formula & space group & case & functional & remark & result \\
\hline
Mg$_{3}$Lu$_{4}$Al & P4/mmm, no. 123 & - & AM05 & - & formation enthalpy -0.12 eV/atom \\
Mo$_{3}$VSe$_{4}$Te$_{4}$ & Pm, no. 6 & - & OFR2 & doubtful: it includes the strain energy of another functional's geometry & formation enthalpy -0.51 eV/atom \\
Mg$_{3}$MoN$_{4}$ & Pmn2$_{1}$, no. 31 & ε$_{biax}$ = -0.75% in the (010) plane & HSE & - & longest Mo–neighbour distance in the first coordination sphere 1.857 angstrom; strain component in the direction normal to (010) 0.650 % \\
MnCu$_{2}$Ga & P4/mmm, no. 123 & - & r²SCAN & - & density of states within about 0.4 eV of the Fermi energy 0.328 states/eV per atom; max. atomic spin moment m$_{s}$ 3.404 μ_B \\
Ba$_{4}$YBiO$_{8}$ & Cmmm, no. 65 & - & HSE & - & formation enthalpy -2.57 eV/atom \\
SrRu$_{2}$Ga$_{2}$ & I4/mmm, no. 139 & - & GGA-PBEsol & - & average volume per atom 18.6 Å³ per atom \\
Ga$_{7}$Bi$_{3}$As$_{2}$Sb$_{2}$ & R3m, no. 160 & - & GGA-PBEsol & - & average volume per atom 28.2 Å³ per atom \\
TaCrPt6 & P-6m2 & - & DFT-LDA & doubtful: it includes the strain energy of another functional's geometry & formation enthalpy -0.41 eV/atom \\
KCd$_{2}$InS$_{4}$ & I$\bar{4}$2m, no. 121 & - & LMBJ & - & theoretical minimum vertical band gap 2.900 eV \\
BeHg$_{3}$S$_{4}$ & P$\bar{4}$3m, no. 215 & - & GGA-PBEsol & doubtful & static k value 19.1 \\
Zr3Se2 & I4/mmm & at 1.5 GPa & r2SCAN+D3(BJ) & - & volumetric strain -2.270 % \\
C6H12N2O4 & P-1 & at 4 GPa & HSE06+D3 & - & longest N–neighbour distance in the first coordination sphere 1.050 angstrom; volumetric strain -12.35 % \\